{"formula": "BiSbSeTe2", "sg": "R3m", "xc": "PBE+D3(BJ)", "lowest optical phonon frequency at Γ (imaginary shown as negative) [1/cm]": 45.12}
{"formula": "Fe3CoPdNi", "sg": "Amm2", "xc": "PET-OMat-S (machine-learned potential)", "lowest optical phonon frequency at Γ (imaginary shown as negative) [1/cm]": 154.5}